First-principles data

| formula | system | theory | remark | initial-state Ga 1s binding-energy shift (relative to its element's mean in the defect-free film) [eV] | initial-state Ga 1s binding-energy shift (relative to the same atom without the defect) [eV] |
|---|---|---|---|---|---|
| a-InGaZnO$_4$ (low density, 5.24 g/cc) | Ga atom (bonded to 4 O; 3.98 Å from the defect) at an O vacancy holding one H (charge -1; as H on metal; the missing O was bonded to 2 In and 2 Zn; nearest metals In at 1.7 Å, Zn at 1.8 Å, In at 2.1 Å, Zn at 2.3 Å and Ga at 3.4 Å) | r²SCAN | not checked against measurements; a learned potential made the glass; it may ionize in a larger cell; metals trap two of the electrons, and in HSE06 such forms are almost never as stable as charge +1; without the cell's charged background, about 0.2 eV higher per unit of positive charge; with the core hole its sign may differ | -0.28 | -0.03 |